DFT (r2SCAN) predicts that an O atom (bonded to 3 In and 1 Zn; 3.49 Å from the defect) at interstitial H (charge +1; as a hydroxyl; nearest metals Zn at 2.4 Å, Zn at 2.6 Å, In at 2.7 Å, In at 2.9 Å and In at 2.9 Å) in In-Zn-O in the amorphous phase (In:Zn at. ratio 2:1) (remark: not checked against measurements; a learned potential made the glass; without the cell's charged background, about 0.2 eV higher per unit of positive charge; with the core hole its sign may differ) has an initial-state O 1s core-level binding energy shift relative to the O average in the defect-free film of 0.23 eV and an O 1s binding energy shift in the initial-state approximation, relative to the same atom without the defect of 0.50 eV.

DD-r2SCAN gives the aluminum–silicon complex (AlC–SiC) in diamond (carbon) (global-minimum configuration found for each charge state) (remark: the pair may not be bound) a lowest eigenvalue of the elastic dipole tensor in charge state 0 (positive for lattice expansion) of 29.7 eV, a second-largest principal component of the elastic dipole tensor for charge state 0 (positive if the defect expands the lattice) of 63.0 eV and a largest principal value of the elastic dipole tensor in charge state 0 (positive for lattice expansion) of 63.0 eV.

r2SCAN ΔSCF on r2SCAN+rVV10 geometries predicts that a C atom (bonded to 3 H and Si; one of 3 alike) of intact adsorbed SiMe3(NMe2) on fluorinated wurtzite-phase ZnO(10-10) carrying 11.9 F/nm² (at a coverage of 0.75/nm²) (remark: not checked against measurements; the surface is metastable, as it has a lower form; a bond of the surface opens) has a ΔE_B(C 1s) relative to C bound to one Si and 3 H in gaseous (CH3)3SiN(CH3)2 of 1.01 eV, an initial-state C 1s binding-energy shift vs. C bound to 3 H and Si in gas-phase (dimethylamino)trimethylsilane (DMATMS) of 1.82 eV and a core-hole screening contribution to the C 1s BE shift with respect to C bonded to 3 H and one Si in the free Me3SiNMe2 molecule of -0.81 eV.

DD-r2SCAN gives the gallium–zirconium complex (GaSi–ZrSi) in alpha-quartz silica [P3221] (M_tot = 2 μ_B at q = +1, M_tot = 1 μ_B at q = 0, metastable state at q = 0) (remark: it has rearranged away from the named sites; the same atoms are lower as another defect) a (+/0) defect level above the top of the valence band of 2.26 eV and a (+/0) defect level below the bottom of the conduction band of 8.32 eV.

r2SCAN with HSE06 band edges gives hydrogen on the arsenic site (HAs) in AlGa7As8 [F-43m] (ordered alloy, 16e site, 4 Ga neighbours at a mean 2.46 Å, pure elements as reservoirs) (remark: not checked against measurements) an E_form (E_F at midgap) of 3.34 eV and a thermodynamically stable charge state at E_F = E_VBM + E_g/2 of 0.00 e.

harmonic transition-state theory on rev-vdW-DF2 gives dissociation of adsorbed W(C6H6) into W* and C6H6* on W(110) (remark: this method missed its lab check on barriers) a log10 of the reverse reaction rate per site in s⁻¹ at unit coverages and 300 °C of 8.3.

r2SCAN+rVV10//rev-vdW-DF2 gives adsorbed cyclo[CH2CH2CH2CHCH] on the Al-terminated Ni2Al3(10-11) surface (remark: the same calculation in rev-vdW-DF2 missed its lab check) an adsorbate binding energy (negative = attractive) of -1.71 eV and a formation energy (reference species: CH4(g), H2(g)) of 3.72 eV.

HSE06 on r2SCAN geometries gives Be-doped SiGe (F-43m, 6.25% of Si sites substituted, 1.5×10²¹ cm⁻³) (non-SOC calculation, ordered alloy host at its undoped r2SCAN lattice constants, periodic neutral impurity array) (remark: this method missed its lab check) a calculated change in E_g with doping (host-like valence edge to host-like conduction edge) of -0.172 eV.

PBEsol ΔSCF on r2SCAN geometries gives the beryllium–silicon complex (BeGa–SiGa) in GaAs (gallium arsenide) (charge 0, atom: Si with 4 As at 2.39 to 2.41 Å, part of the defect) (remark: such values missed their lab check; one k-point can split like atoms by about 0.3 eV; the frozen core may make Si's shifts 10 to 20% too large; less sure, as charge may have moved towards the hole) a Si 2p XPS chemical shift vs. Si on the Ga site (q = +1) of -0.25 eV.

hybrid DFT (HSE06) gives an O vacancy in amorphous In-Ga-Sn-Zn oxide (In:Ga:Sn:Zn = 2:1:1:2) (mean over 3 sites with 1 In + 1 Ga + 2 Zn around the O site, Fermi level at the conduction band minimum, against ½O2) (remark: a learned potential made the glass; not checked against measurements; some of its traps are shallow in r2SCAN, and may ionise in a larger cell) a defect formation energy E^f[X^q] for q = 0 of 4.01 eV.

hybrid DFT (HSE06) predicts that N on O's site next to Y on Zr's site in HfZrO4 [Pc] (polar orthorhombic phase, Hf and Zr in alternate (001) planes, charge +3, spin 1/2, on the O site with 1 Hf and 2 Zr at a mean 2.11 Å, about C1 symmetry, nucleus: Zr with 7 O at 2.07 to 2.36 Å, 3.2 Å from the atom with the most spin) (remark: the isotropic part is numerically unsure by about 3 MHz; the isotropic part lacks core polarization) has a ⁹¹Zr hyperfine interaction tensor eigenvalue closest to zero of -12.1 MHz, a ⁹¹Zr principal hyperfine coupling constant of intermediate magnitude of -12.3 MHz and a zirconium-91 principal hyperfine coupling (largest in magnitude) of -21.0 MHz.

HSE06 on r2SCAN+rVV10 geometries predicts that magnesium- and silicon-codoped wurtzite GaN, with 16.7% and 16.7% of cation sites occupied, respectively (biaxially strained (-2%) (0001) film, single Ga32Mg8Si8N48 SQS, coherent polarization reversal through the layered hexagonal phase) (remark: not checked against measurements) has a ferroelectric switching energy barrier of 616.3 meV per formula unit.